DFT results

formula  case  theory  mean length of its Cl-Cu bonds to the surface before the kick [Å]  QTAIM charge of the kicked Cl atom prior to the kick [e]  average QTAIM charge of the Cu atoms directly bonded to it before the impulse [e]
initially clean Cu(110) surface with Cl at a coverage of 8.4 × 10¹⁴ cm⁻²  recoil ejection of Cl from the surface, primary knock-on atom Cl, 0.41 Å deeper than the outermost atom, 3 Cl–Cu bonds to the slab, directed along the normal toward vacuum, 0.72 nm² cell, 0 K  r2SCAN  2.48  -0.51  0.22